Simulation summary

- Ti4CO (space group P2/m, monoclinic): DFT (PBEsol) average distance from the Ti site to its 3 nearest neighbors 2.100 Å
- TaTi3CN (space group Cm, monoclinic): r2SCAN meta-GGA average distance from the Ti site to its 3 nearest neighbors 2.095 Å